DFT results

Task: estimate the r²SCAN result for U2N2Se in P-3m1, no. 164.
Answer: plasma frequency ω_p 0.97 eV, √⟨v_F²⟩ 0.90 ×10⁵ m/s, interconnect figure of merit ρλ 51.3 ×10⁻¹⁶ Ω m², lowest plasma frequency ω_p 0.18 eV, maximum plasma frequency 1.18 eV and resistivity–mean free path product along the best axis 34.7 ×10⁻¹⁶ Ω m²

Task: estimate the r2SCAN+rVV10 result for Eu3TaAs3O in Pnma, no. 62.
Answer: absolute value of eQV_zz/h at the oxygen nucleus 0.113 MHz and O NQR frequency ν_NQR (highest line) 0.031 MHz

Experimentally, CuInSnSe4 (tetragonal) has a band gap of 0.71 eV.
Task: estimate the HSE06 result for CuInSnSe4 in Imma, no. 74.
Answer: calculated band-gap energy 0.5 eV

Task: estimate the r²SCAN result for SrCu2 in C2/m, no. 12.
Answer: 3d orbital population per Cu atom (occupied states) 9.8 and centroid of the occupied Cu 3d PDOS (E_F = 0) -2.97 eV

Q: What does r²SCAN give for BaSrPt2Sn4 in Amm2, no. 38?
A: The elastic stiffness C11 is 95.6 GPa, the elastic stiffness C12 is 68.1 GPa, the elastic stiffness C13 is 35.0 GPa, the elastic stiffness C22 is 120 GPa, the elastic stiffness C23 is 39.9 GPa and the elastic stiffness C33 is 67.8 GPa.

Q: What does r²SCAN give for Mg8CoSn2 in C2/m, no. 12?
A: The abs(m_spin) on Co (SOC) is 1.42 μ_B.

Q: What does r2SCAN + SOC give for Rb3Mn2I2Br5 in I4/mmm, no. 139?
A: The magnetic anisotropy constant K is -0.15 MJ/m³ and the anisotropy energy E_ani is -0.19 meV per magnetic atom.

Q: What does r²SCAN give for SrSn2 in R-3m, no. 166?
A: The volume-normalized absorption cross section of a small nanosphere in water (400–700 nm) is 9.7 μm²/μm³ and the volume-normalized absorption cross section of a small nanosphere in water (700–1350 nm) is 1.6 μm²/μm³.

Task: estimate the r²SCAN result for Sc5Ru4Pb in P4/mmm, no. 123.
Answer: volume-normalized absorption cross section of a small nanosphere in water (400–700 nm) 15 μm²/μm³ and volume-normalized absorption cross section of a small nanosphere in water (700–1350 nm) 6.6 μm²/μm³

Q: What does r2SCAN+U give for CrTiF5 in C2/m?
A: The electron DOS effective mass is 17 m_0, the effective density of states for electrons at T = 300 K is 1.7e+21 cm^-3, the energy separation to the next conduction band of the same spin is 0.01 eV, the density of states effective mass of holes is 36 m_0, the hole effective density of states (Nv) at 300 K is 5.3e+21 cm^-3 and the ΔE to next VB (same spin) is 0.56 eV.

Q: What does r²SCAN give for La7Rh4Pd in Cm, no. 8?
A: The heat of formation is -0.7 eV/atom.

Q: What does r2SCAN+rVV10 shifted to the HSE06 gap give for Sr3GaSb3 in P21/c, no. 14?
A: The calculated absorption edge offset above E_g is 0.49 eV, the photon energy at which the direct absorption coefficient reaches 10 μm⁻¹ is 1.82 eV, the absorption coefficient at 589 nm from direct transitions is 18 per μm and the maximum theoretical PV efficiency for a 0.5-micrometer-thick absorber (direct absorption only) is 18.5 %.